First-principles data

first intermediate in the aqueous cleavage of the Si-Si bond of SiH(OH)-SiH2 in the ring SiH(OH)(SiH2)4 (a cluster model of amorphous silicon) by OH⁻, 3 further explicit waters, etchant at 1 mol/L, associative path; at this point: adduct / ωB97M-V/SMD//B3LYP-D4 / Si-Si Wiberg bond order (bond to the leaving group) 0.91 / intrinsic atomic orbital charge on the central Si 0.84 e / intrinsic atomic orbital charge on the leaving Si 0.12 e
a 4-layer stack of GaSe in AbbA BccB CbbC BaaB stacking, sites lettered from the bottom, anions in capitals / rev-vdW-DF2 (remark: not checked against measurements) / lattice constant (fixed at the lone layer's) 3.783 Å / electrostatic potential step (vacuum above minus below) -48.6 mV / out-of-plane 2D polarization (positive upward) -0.430 pC/m
monoclinic HfO₂, Lu incorporated on the Hf sublattice adjacent to an O vacancy defect (LuHf–VO), on the O site with 3 Hf neighbours at a mean 2.08 Å, net spin 0 μB at charge +1 and 1 μB at charge 0, in a metastable form at charge 0 / HSE06 (remark: such barriers missed their lab check, and real ones can be far lower) / Marcus capture barrier (electron capture at charge +1) 0.04 eV
amorphous Ga-Zn oxide (Ga:Zn = 1:1), Zn atom (bonded to 4 O; 3.61 Å from the defect) at an O vacancy (charge 0; the missing O was bonded to 1 Ga and 2 Zn; nearest metals Ga at 1.5 Å, Zn at 1.6 Å, Zn at 1.7 Å, Zn at 3.5 Å and Zn at 3.6 Å) / r²SCAN (remark: not checked against measurements; a learned potential made the glass; with the core hole its sign may differ) / initial-state Zn 1s binding-energy shift (relative to its element's mean in the defect-free film) 0.07 eV / initial-state Zn 1s binding-energy shift (relative to the same atom without the defect) 0.01 eV
H₂O adsorbate on Ir(211) precovered with ethylcyclopentadienyl at an areal density of 1.6 nm⁻², 1.82 nm² cell / rev-vdW-DF2 / net Bader charge on the adsorbate 0.05 e / work function change on adsorption -0.05 eV / highest harmonic wavenumber of the adsorbate 3530 cm-1
ZrCl₄ adsorbed on an α-cristobalite SiO₂(101) slab carrying 4.9 Cl per nm², coverage 0.61 per nm², intact / RPBE-D3//r2SCAN+rVV10 (remark: not checked against measurements) / adsorption energy (negative if bound) -0.26 eV
single strontium adatom on suspended monolayer GaSe without defects / r2SCAN+rVV10 (remark: this method missed its lab check) / binding energy (at its deepest site, against the free atom, positive if bound) 1.74 eV / energy relative to the free atom (at the transition state for passing through) 0.37 eV / energy relative to bulk Sr (at its deepest site) 0.24 eV / energy relative to bulk Sr (at the transition state for passing through) 2.35 eV
monoclinic ZrO2 in P21/c, F on O's site next to Sr on Zr's site, charge 0, spin 1/2, on the O site with 3 Zr at a mean 2.09 Å, about C1 symmetry, nucleus: Zr with 7 O at 2.03 to 2.44 Å, 2.05 Å from the atom with the most spin / HSE06 (remark: this charge is never the stable one; the isotropic part is numerically unsure by about 3 MHz; the isotropic part lacks core polarization) / principal ⁹¹Zr hyperfine value (smallest in size) 14.9 MHz / principal ⁹¹Zr hyperfine value (middle in size) 16.4 MHz / principal ⁹¹Zr hyperfine value (largest in size) 18.1 MHz
non-crystalline In-Zn oxide of metal composition In:Zn = 5:1, In atom (neighbours O at 2.00, 2.05, 2.09 and 2.13 Å; nearest metal Zn at 3.16 Å; 3.96 Å from the defect) at interstitial H (charge +1; as a hydroxyl; nearest metals In at 2.6 Å, In at 2.7 Å, In at 2.8 Å, In at 2.9 Å and In at 3.1 Å) / LAK ΔSCF on r2SCAN geometries (remark: not checked against measurements; a learned potential made the glass; without the cell's charged background, about 0.2 eV higher per unit of positive charge) / core-level In 3d binding-energy shift (relative to its element's mean in the defect-free film) 0.13 eV
monoclinic Ga₂O₃, Al incorporated on the Ga sublattice adjacent to Ti incorporated on the Ga sublattice (AlGa–TiGa), charge 0, spin 1/2, on the Ga site with 6 O at a mean 2.00 Å and the Ga site with 6 O at a mean 2.00 Å, about C1 symmetry, nucleus: Ga with 4 O at 1.83 to 1.87 Å, 3.44 Å from the atom with the most spin / PBEsol on HSE06 geometries (remark: rough, as it's sensitive to the k-mesh; the isotropic part lacks core polarization) / isotropic ⁶⁹Ga hyperfine coupling a 2.51 MHz / axial ⁶⁹Ga hyperfine coupling b (A∥ = a + 2b) 0.42 MHz
Ta(NMe2)5 adsorbed on fluorinated rutile TiO2(110), with 5.2 terminal F and 5.2 bridging F per nm², coverage 0.87 per nm², intact / RPBE-D3//r2SCAN+rVV10 (remark: not checked against measurements; the gap nearly closes, so it's sensitive to the cell and method; depends on the slab's thickness; the surface is metastable, as it has a lower form; at best metastable, as a reacted form is lower in r2SCAN+rVV10) / adsorption energy (negative if bound) -1.62 eV
V_N defect in the interface region of Si₃N₄ on GaN(1-100), 1.3 Å into the amorphous Si3N4 from interface 2, at a site bonded to 3 Si / HSE06 (remark: one site in one model; the defect moves or rebonds away from this site; this method missed its lab check) / isotropic Si-29 hyperfine coupling of the atom with the most spin (charge state +2) -1047.7 MHz
Be and Sn co-doped wurtzite GaN (25% and 25% of cation sites, respectively), stress-free, one quasi-random Ga24Be12Sn12N48 cell, lowest unconstrained path found for polarization reversal in 48 formula units / r2SCAN+rVV10 (remark: not checked against measurements) / switching barrier 91.6 meV per formula unit
α-Al₂O₃(0001) slab with a fluorinated surface holding 10.2 F per nm², reaction Al(CH3)* + 2 F* → Al vacancy + AlF2(CH3)(g) at a top Al atom (originally bonded to 3 F and 3 O), in a rebuilt form of the surface, 1.37 nm² cell / HSE06-D3(BJ)//r2SCAN+rVV10 (remark: not checked against measurements; a state may be metastable; the surface has many rebuilt forms, and lower ones may exist) / desorption energy of the etch product 4.42 eV
non-crystalline In-Ga oxide of metal composition In:Ga = 1:5, H on metal at an O vacancy holding one H (charge +1) / LAK on r2SCAN geometries (remark: such values missed their lab check, which had only other elements; a learned potential made the glass; some sites aren't minima in HSE06; some sites include a lasting rearrangement of the glass) / size of the quadrupole coupling C_Q of ²H (mean over 24 sites) 0.078 MHz / size of the quadrupole coupling C_Q of ²H (lowest of 24 sites) 0.043 MHz / size of the quadrupole coupling C_Q of ²H (highest of 24 sites) 0.103 MHz / scatter (1σ) of the size of the quadrupole coupling C_Q of ²H (over 24 sites) 0.013 MHz / size of the quadrupole coupling C_Q of ²H (mean over the 5 sites where it's bonded to 1 Ga) 0.078 MHz / size of the quadrupole coupling C_Q of ²H (mean over the 13 sites where it's bonded to 2 Ga) 0.079 MHz
a shorted capacitor of wurtzite GaN (0001) between SrO-ended SrVO3(001) electrodes, 8 cation planes thick, cubic perovskite SrVO3 strained to fit the film, abrupt single-domain model / r2SCAN+rVV10 (remark: the same calculation in HSE06 missed its lab check; an electrode reconstructed; sensitive to spin; carriers spilled into the film in r2SCAN+rVV10, so barriers and fields reflect a pinned band edge, not the interface; in GaN, electron barriers came out too high and hole barriers too low) / electron barrier (interface that the polarization points away from) 2.60 eV / electron barrier (interface that the polarization points toward) -0.40 eV / hole barrier (interface that the polarization points away from) -0.30 eV / hole barrier (interface that the polarization points toward) 2.70 eV
reaction Rh(cod)(Cp)* + O* → Rh(Cp)* + cyclo[CH(O)CH2CH2CHCHCH2CH2CH]* on Rh(100), cod: 1,5-cyclooctadiene / r2SCAN+rVV10//rev-vdW-DF2 (remark: the same calculation in rev-vdW-DF2 missed its lab check; the path may rise further; the barrier may be too low, as DFT didn't follow the whole path; only an estimate, as no saddle converged) / activation barrier from the separately adsorbed reactants 2.37 eV
free-standing Hf₀.₅Zr₀.₅O₂ slab (parent phase: tetragonal P42/nmc, orientation: (112), cation layers: 8), indexed on a 3.6 × 3.6 × 5.2 Å cell, Hf and Zr in alternate planes, with 1 NH3 taken up on each face per 37 Å² cell / r2SCAN+rVV10 (remark: not checked against measurements; it may have no barrier to the lower form; sensitive to the arrangement of H; only metastable; the k-mesh can miss a band edge) / ionisation energy (face with the higher vacuum level) 5.98 eV / ionisation energy (face with the lower vacuum level) 5.85 eV / electron affinity (face with the higher vacuum level) 2.44 eV / electron affinity (face with the lower vacuum level) 2.31 eV / calculated band gap (counting any surface states) 3.54 eV
amorphous phase of In-Ga-Zn-O with 1:3:2 cation stoichiometry, Ga atom (bonded to 5 O; 2.30 Å from the defect) at an O vacancy holding two H (charge 0; as two H on metals; the missing O was bonded to 1 Ga and 3 Zn; nearest metals Zn at 1.7 Å, Zn at 2.0 Å, Ga at 2.3 Å, Zn at 2.9 Å and Ga at 3.2 Å) / r²SCAN (remark: such values missed their lab check; a learned potential made the glass) / quadrupole coupling C_Q of ⁷¹Ga 30.2 MHz / field-gradient asymmetry η 0.29
ZnO (P63mc) with Ti on 6.25% of the Zn sites (2.6×10²¹ cm⁻³), periodic array of neutral dopants, at the undoped r2SCAN lattice, site symmetry m, no spin-orbit coupling / HSE06 on r2SCAN geometries (remark: not checked against measurements; another form is close in energy, and other methods may prefer it) / Fermi level above the conduction band edge 1.762 eV
amorphous In-Ga-Zn oxide (In:Ga:Zn = 1:1:4), O atom (bonded to 4 Zn at 1.93 to 2.10 Å), defect-free, quenched sample 5 / LAK on r2SCAN geometries (remark: such values missed their lab check; a learned potential made the glass) / quadrupole coupling C_Q of ¹⁷O 2.42 MHz
ferroelectric LiNbO₃ in R3c, Br incorporated on the O sublattice (BrO) / r²SCAN / Bader charge of the Br atom (defect charge +7) 2.11 e / Bader charge of the Br atom (defect charge +5) 1.22 e / Bader charge of the Br atom (defect charge +1) -0.59 e
non-crystalline In-Ga oxide of metal composition In:Ga = 3:1, O atom (bonded to 4 In; 3.79 Å from the defect) at an O vacancy (charge +2; the missing O was bonded to 3 In; nearest metals In at 2.4 Å, In at 2.6 Å, In at 2.8 Å, In at 2.8 Å and Ga at 2.9 Å) / r²SCAN (remark: such values missed their lab check; a learned potential made the glass) / quadrupole coupling C_Q of ¹⁷O 3.06 MHz / field-gradient asymmetry η 0.39
monocation [Co(NO₃)₂(H₂O)₄]⁺ in water solution, octahedral, singlet, ligand bound by 2 O; ligand, in any protonation state: nitrate / ωB97M-V/SMD//B3LYP-D4 with 12 explicit outer waters / total intrinsic atomic orbital charge on the outer waters 0.54 e